DFT results

2H-molybdenum(IV) sulfide [P63/mmc], Hf(Mo); DD-RSH-CAM; nearest-neighbour Hf–S distance, charge state 0 2.47 Å; displacement of Hf from the lattice site in charge state 0 0.01 Å; nearest-neighbour Hf–S distance, charge state -1 2.47 Å; displacement of Hf from the lattice site in charge state -1 0.01 Å; nearest-neighbour Hf–S distance, charge state -2 2.48 Å; displacement of Hf from the lattice site in charge state -2 0.00 Å